DFT results

HSE06 hybrid DFT run on W_Mo at the MoSi₂(110)/Si(001) interface, 2D concentration of 1.12×10¹⁴ atoms per cm² (remark: an idealized interface; the same calculation in r2SCAN failed its lab check) finished: interface segregation energy with respect to a bulk-like site in MoSi₂ = -0.04 eV, change in electron barrier height upon doping = -0.01 eV
HSE06 hybrid DFT run on Ga_Ge or Ga_Si substitutional defect at the Ti₅Si₃(0001)/Si₀.₅Ge₀.₅(111) interface, 2D concentration of 1.88×10¹⁴ atoms per cm² (remark: another sort of site lies lower; the contact is strongly strained; an idealized interface; the same calculation in r2SCAN failed its lab check) finished: interface segregation energy with respect to a bulk-like site in Si₀.₅Ge₀.₅ = -0.97 eV, interface segregation energy with respect to a bulk-like site in Ti₅Si₃ = -1.04 eV, partitioning energy (bulk Ti₅Si₃ minus bulk Si₀.₅Ge₀.₅) = 0.06 eV
r2SCAN meta-GGA run on Si(001)/NiSi(212) heterointerface with Se atoms occupying Si sites, 2D concentration of 1.69×10¹⁴ atoms per cm² (remark: the contact is strongly strained; an idealized interface; this method failed its lab check) finished: energy change on moving the impurity from bulk silicon to the interface = -1.42 eV, interface segregation energy with respect to a bulk-like site in NiSi = -1.32 eV, transfer energy from bulk Si to bulk NiSi = -0.10 eV
HSE06 hybrid DFT run on Al in place of Si at the interface of C49-TiSi2(021) on Si(110), 1.19×10¹⁴ per cm² (remark: the contact is strongly strained; the reference site may not be converged; an idealized interface; the same calculation in r2SCAN failed its lab check) finished: energy change on moving the impurity from bulk silicon to the interface = -1.41 eV, segregation energy from bulk C49-TiSi₂ = -0.13 eV, transfer energy of the impurity from bulk Si to bulk C49-TiSi₂ = -1.28 eV